DFT results

With transition-state theory on rev-vdW-DF2, we obtain for an isolated zinc atom adsorbed on the graphene basal plane (remark: the same calculation in r2SCAN+rVV10 missed its lab check on barriers; the prefactor is assumed, and may be tenfold off; only a scale, as the barrier is under 3 kT) a rate per path of hopping in the easiest direction (25 °C) of 5.1e+12 s⁻¹, a rate per path of hopping in the easiest direction (100 °C) of 6.7e+12 s⁻¹, a rate per path of hopping in the easiest direction (250 °C) of 9.8e+12 s⁻¹ and a rate per path of hopping in the easiest direction (400 °C) of 1.3e+13 s⁻¹. With rev-vdW-DF2, we obtain for aluminum bromide [P2<sub>1</sub>/c] (remark: not checked against measurements) a formation energy (from solid Al and Br₂ gas) of -1.3 eV per atom. With rev-vdW-DF2, we obtain for the decomposition of adsorbed RuO(chd) to adsorbed RuO and adsorbed 1,3-cyclohexadiene on Ru(10-11) (chd: 1,3-cyclohexadiene) (remark: this method puts whole depositions too far uphill) a reaction energy (each species adsorbed separately) of -0.20 eV. With r2SCAN+rVV10, we obtain for orthorhombic antipolar HfO<sub>2</sub> (space group No. 61, Pbca) containing carbon on 6.25% of its cation sites (cell and ions relaxed to zero stress, single Hf<sub>30</sub>C<sub>2</sub>O<sub>64</sub> SQS cell) a mean Bader charge of C of 2.36 e, a mean Bader charge of Hf of 2.73 e and a mean Bader charge of O of -1.35 e. Calculations on F_O in amorphous In-Ga-Zn-O (In:Ga:Zn = 3:2:1) (O site, pre-defect bonds 1.85/1.88 Å to Ga and 2.20 Å to In, E<sub>F</sub> = E<sub>C</sub>, vs. ½F<sub>2</sub> and ½O<sub>2</sub>) with r2SCAN (remark: a learned potential made the glass; not checked against measurements; one site in one model) yield a formation energy (charge +1) of -0.92 eV. Calculations on the reaction CH3C(CH2)NCCHN* → CH3C(CH)NCCHN* + H* on Al/Co-terminated CoAl(110) with harmonic transition-state theory on r2SCAN+rVV10//rev-vdW-DF2 (remark: the same calculation in rev-vdW-DF2 missed its lab check on barriers; the energy of spin polarization is rev-vdW-DF2's; the slab's lower magnetic state isn't used) yield a log10 of the backward rate constant in s⁻¹ (300 °C, per site at unit coverages) of 6.9. With r2SCAN-D4//ωB97X-D3(BJ), we obtain for the pre-reaction complex of the gas-phase ligand exchange MoI<sub>4</sub> + AlH(CH<sub>3</sub>)<sub>2</sub> → MoHI<sub>3</sub> + Al(CH<sub>3</sub>)<sub>2</sub>I (spin triplet) (remark: not checked against measurements) an enthalpy at 298 K relative to the separated reactants of -20.6 kJ/mol. With r2SCAN ΔSCF on r2SCAN+rVV10 geometries, we obtain for a Cl atom (in ClMoO2; bonded to Mo) of the adsorbed product of the step Si-H* + MoO2Cl2 → Si-MoO2Cl* + HCl on H-terminated 4H-SiC(0001) (one H per surface Si) (coverage 1.02 × 10¹⁴ cm⁻²) (remark: its lab check passed, but had no case like this; the product may have lower forms) a core-level Cl 2p3/2 binding energy (from the vacuum level of the adsorbate-free surface, calibrated to one measured line) of 204.45 eV.